Calculated properties

Task: estimate the HSE06 result for a neutral missing C atom (v_C) (site 2 of 2) in Y6C3Se2 (C2/m) (supercell size: 33 atoms).
Answer: DOS within ~0.4 eV of EF 0.322 states/eV per atom

Q: What does r²SCAN give for Hf2WIrO8 (Cmm2)?
A: The DOS within ~0.4 eV of EF is 0.177 states/eV per atom.